Within harmonic transition-state theory on r2SCAN+rVV10//rev-vdW-DF2, the surface step CH3C(N)NC(CH2)O* + O* → CH3C(N)NC(CH)O* + OH* on the (111) face of copper (remark: the same calculation in rev-vdW-DF2 missed its lab check on barriers) is found to have a lg(k_f/s⁻¹) at 200 °C, site-normalised, unit coverages of 0.7, a lg(k_f/s⁻¹) at 300 °C, site-normalised, unit coverages of 2.9, a lg(k_f/s⁻¹) at 400 °C, site-normalised, unit coverages of 4.4 and a lg(k_rev/s⁻¹) at 300 °C, site-normalised, unit coverages of 3.8.
Within harmonic transition-state theory on r2SCAN+rVV10//rev-vdW-DF2, the formation of Al(CH3CH(CH2)CH3)Br* and Br* from Al(CH3CH(CH2)CH3)Br2* on the Al-terminated (110) facet of γ-phase TiAl (remark: the same calculation in rev-vdW-DF2 missed its lab check on barriers; the slab's lower magnetic state isn't used) is found to have a log10 of the forward rate coefficient in s⁻¹ at 200 °C of 11.2, a log10 of the forward rate coefficient in s⁻¹ at 300 °C of 11.5, a log10 of the forward rate coefficient in s⁻¹ at 400 °C of 11.6, a lg(k_rev/s⁻¹) at 300 °C, site-normalised, unit coverages of 12.2 and a log10 γ at 300 °C, γ = reaction probability per gas-surface collision of 0.0.